Simulation summary

| Formula | Symmetry | lab value | Functional | Long-wave birefringence by independent particles on HSE06's bands | Long-wave refractive index by independent particles on HSE06's bands |
|---|---|---|---|---|---|
| InSeBr | P21/c | - | HSE06 with independent particles, at long wavelengths | 0.132 | 2.32 |
| Ag2CdSiTe3S | Cm | - | HSE06 with independent particles, at long wavelengths | 0.113 | 2.71 |
| NiVF6 | R-3 | - | HSE06 with independent particles, at long wavelengths | 0.033 | 1.64 |
| MnGeF6 | Fm-3m | - | HSE06 with independent particles, at long wavelengths | 0.001 | 1.39 |
| CsLiCrO4 | P2_1/c | - | HSE06 with independent particles, at long wavelengths | 0.015 | 1.82 |
| KGdS2 | R-3m | - | HSE06 with independent particles, at long wavelengths | 0.104 | 2.13 |
| high-temperature clinopyroxene LiCrSi2O6 | - | - | HSE06 with independent particles, at long wavelengths | 0.005 | 1.72 |
| M'-type GdTaO4 | - | - | HSE06 with independent particles, at long wavelengths | 0.100 | 2.02 |
| Ag2HgSiTe4 | I-42m | - | HSE06 with independent particles, at long wavelengths | 0.029 | 3.00 |
| Ba2ThTiO6 | P4/mmm | - | HSE06 with independent particles, at long wavelengths | 0.006 | 2.05 |
| Cr2Ta2O11 | R-3m | - | HSE06 with independent particles, at long wavelengths | 0.022 | 2.11 |
| NaCuO2 | C2/m | - | HSE06 with independent particles, at long wavelengths | 0.829 | 2.12 |
| calcite-type FeBO3 | R-3c | refractive index = 2.1 (calcite type, single crystal, at 525 nm) | HSE06 with independent particles, at long wavelengths | 0.054 | 1.99 |
| KMnF4 | P4/mmm | - | HSE06 with independent particles, at long wavelengths | 0.069 | 1.47 |
| MoF3 | R-3c | - | HSE06 with independent particles, at long wavelengths | 0.024 | 1.61 |
| MgMo3S4 | P-1 | - | HSE06 with independent particles, at long wavelengths | 0.168 | 3.41 |
| In2Se2S | I4_1md | - | HSE06 with independent particles, at long wavelengths | 0.020 | 2.24 |
| LiSr3RuO6 | R-3c | - | HSE06 with independent particles, at long wavelengths | 0.054 | 2.08 |
| cubic spinel CdCr2O4 | - | - | HSE06 with independent particles, at long wavelengths | 0.000 | 2.04 |
| ZnBe2Te3 | Cc | - | HSE06 with independent particles, at long wavelengths | 0.014 | 2.60 |
| HgZn2Te3 | Cc | - | HSE06 with independent particles, at long wavelengths | 0.031 | 2.82 |
| GdS2 | P21/c | - | HSE06 with independent particles, at long wavelengths | 0.363 | 2.78 |
| GaAlN2 | P3m1 | - | HSE06 with independent particles, at long wavelengths | 0.035 | 2.08 |
| K3MoF6 | Fm-3m | - | HSE06 with independent particles, at long wavelengths | 0.000 | 1.42 |
| tetragonal rutile SnO2 | - | size of the birefringence = 0.097 (cassiterite (rutile), at 589 nm), refractive index = 2 (rutile, approximate) | HSE06 with independent particles, at long wavelengths | 0.080 | 1.91 |
| Rb2LiScF6 | Fm-3m | - | HSE06 with independent particles, at long wavelengths | 0.000 | 1.47 |
| CaCu2O4 | I41/a | - | HSE06 with independent particles, at long wavelengths | 0.465 | 2.42 |
| manganosite (MnO) | - | refractive index = 2.16 (manganosite, red light) | HSE06 with independent particles, at long wavelengths | 0.005 | 2.04 |
| MgZn3Se4 | I-42m | - | HSE06 with independent particles, at long wavelengths | 0.000 | 2.31 |
| RbLiCrO4 | P31c | - | HSE06 with independent particles, at long wavelengths | 0.001 | 1.80 |
| spinel HgCr2O4 | - | - | HSE06 with independent particles, at long wavelengths | 0.000 | 2.16 |
| orthorhombic CrVO4 | - | - | HSE06 with independent particles, at long wavelengths | 0.111 | 2.13 |